Simulation summary

compound, method, W-C distance (new bond in the first product) [Å], W-C Mayer bond order (new bond in the first product), Hirshfeld charge on the W in the first product [e], In-F distance (new bond in the second product) [Å], In-F Mayer bond order (new bond in the second product), Hirshfeld charge on the In in the second product [e]
the gas-phase ligand exchange WOF4 + In(CH3)3 → WO(CH3)F3 + In(CH3)2F, ωB97X-D3(BJ), 2.11, 1.05, 0.92, 1.98, 0.78, 0.68